Computed values

[r2SCAN meta-GGA] KCsBr2 (space group R-3m, #166): max. Γ phonon freq. (computed cell) = 118.3 cm^-1
[r2SCAN+D3(BJ)] SbSeBr (antimony selenobromide) (space group P3m1, #156): max. Γ phonon freq. (computed cell) = 213.8 cm^-1
[HSE06 hybrid DFT] ZnCdMg2Te4 (space group Cm, #8): max. Γ phonon freq. (computed cell) = 265.2 cm^-1, E_mix (ref. Cd3ZnTe4 and Mg3ZnTe4, both Cm) = 1.131 meV atom⁻¹
[rVV10] BiSeCl (bismuth selenochloride) (space group Cmc21, #36): max. Γ phonon freq. (computed cell) = 203.7 cm^-1